When monoclinic In3BN2Sb2 (Pm, monoclinic) is calculated with r²SCAN+D4+SOC (remark: doubtful: it includes the strain energy of another functional's geometry), the E_form is -0.05 eV atom⁻¹.
We ran HSE06 on CdZn2STe2 (C222) and found that its unit-cell parameter a is 4.253 Å, its lattice constant b is 7.225 Å, its lattice constant c is 9.709 Å, its density ρ is 5.904 g/cm3, its avg. NN distance r_NN is 2.607 Å and its shortest bond length from Zn to its first coordination sphere is 2.491 Å.